Computed values

- ordered Mg0.5Hg0.5Te (P-4m2, tetragonal): mBJ calculated smallest direct gap 1.336 eV
- magnesium selenide (R3m, rhombohedral), +3% strain along the [1-100] axis, no transverse cell relaxation: HSE calculated smallest direct gap 3.433 eV; vs lab value: unstrained MgSe (zincblende, F-43m): band gap = 4.0 eV
- cubic aluminum phosphide, +3% equibiaxial strain in (111), other strain components zero: r²SCAN0 calculated smallest direct gap 4.469 eV; vs lab value: unstrained AlP (zincblende, F-43m): smallest direct gap = 3.62 eV (300 K, excitonic gap, photoluminescence)
- Ca4Sn2SeO7 (Pm, monoclinic): r²SCANh calculated smallest direct gap 1.437 eV
- ThOsH6 (R-3m, rhombohedral), biaxially strained by +2% in the (10-10) plane: r²SCAN calculated smallest direct gap 2.822 eV
- CsGaS2-mC16: DD-r²SCANH calculated smallest direct gap 5.531 eV
- Cu2ZnHfSe4 (I-42m): B3PW91 calculated smallest direct gap 2.342 eV
- Be3ZnSeTe3 (R3m, rhombohedral): HSE calculated smallest direct gap 2.450 eV